Computed values

According to vdW-DF3-opt1, Sr2Al2Si2P3N3 (#1) (remark: doubtful: it includes the strain energy of another functional's geometry) has an energy of mixing from SrAlSiN3 and SrAlSiP3 in the P21 structure of 69.67 meV/atom.